When CH2NH adsorbate on TaSi2(10-12), Si-terminated is calculated with RPBE//rev-vdW-DF2 (remark: the same calculation in rev-vdW-DF2 missed its lab check on binding energies; the surface itself rearranges), the G_ads (harmonic), 10 Pa, 200 °C is 0.18 eV, the G_ads (harmonic), 10 Pa, 300 °C is 0.46 eV and the G_ads (harmonic), 10 Pa, 400 °C is 0.73 eV.
When Ti(N(CH3)2)4 adsorbed on Si-terminated TiSi(210) (axes b < c < a) is calculated with optB88-vdW//rev-vdW-DF2 (remark: the same calculation in rev-vdW-DF2 missed its lab check on binding energies; some starts fell apart, so it may be short-lived), the G_ads (harmonic), 10 Pa, 200 °C is -0.25 eV, the G_ads (harmonic), 10 Pa, 300 °C is 0.11 eV and the G_ads (harmonic), 10 Pa, 400 °C is 0.47 eV.
When Mo(110) with adsorbed POF3 is calculated with rev-vdW-DF2 (remark: this method missed its lab check on binding energies), the G_ads (harmonic), 10 Pa, 200 °C is -0.54 eV, the G_ads (harmonic), 10 Pa, 300 °C is -0.29 eV and the G_ads (harmonic), 10 Pa, 400 °C is -0.05 eV.
When Ti(N(CH3)2)3Cp adsorbed on Al-terminated γ-TiAl(110) is calculated with r2SCAN+rVV10//rev-vdW-DF2 (remark: the same calculation in rev-vdW-DF2 missed its lab check on binding energies; the slab's lower magnetic state isn't used), the G_ads (harmonic), 10 Pa, 200 °C is 0.51 eV, the G_ads (harmonic), 10 Pa, 300 °C is 0.84 eV and the G_ads (harmonic), 10 Pa, 400 °C is 1.16 eV.
When Ir(111) with adsorbed NO is calculated with rev-vdW-DF2 (remark: this method missed its lab check on binding energies), the G_ads (harmonic), 10 Pa, 200 °C is -0.99 eV, the G_ads (harmonic), 10 Pa, 300 °C is -0.74 eV and the G_ads (harmonic), 10 Pa, 400 °C is -0.49 eV.
We ran optB88-vdW//rev-vdW-DF2 on Ru(0001) with adsorbed ZnF2 (remark: the same calculation in rev-vdW-DF2 missed its lab check on binding energies) and found that its G_ads (harmonic), 10 Pa, 200 °C is -0.73 eV, its G_ads (harmonic), 10 Pa, 300 °C is -0.50 eV and its G_ads (harmonic), 10 Pa, 400 °C is -0.27 eV.
When Al(EtCp)I2 adsorbed on Al/Co-terminated CoAl(110) is calculated with r2SCAN+rVV10//rev-vdW-DF2 (remark: the same calculation in rev-vdW-DF2 missed its lab check on binding energies; a bond is so stretched that an adsorbate may be little more than its pieces; some starts fell apart, so it may be short-lived; the slab's lower magnetic state isn't used), the G_ads (harmonic), 10 Pa, 200 °C is -3.11 eV, the G_ads (harmonic), 10 Pa, 300 °C is -2.79 eV and the G_ads (harmonic), 10 Pa, 400 °C is -2.47 eV.
We ran optB88-vdW//rev-vdW-DF2 on cyclo[CH(SiI3)CHCHCHCH](ads) on CoSi2(111), Si-terminated (remark: the same calculation in rev-vdW-DF2 missed its lab check on binding energies) and found that its G_ads (harmonic), 10 Pa, 200 °C is 0.36 eV, its G_ads (harmonic), 10 Pa, 300 °C is 0.68 eV and its G_ads (harmonic), 10 Pa, 400 °C is 1.00 eV.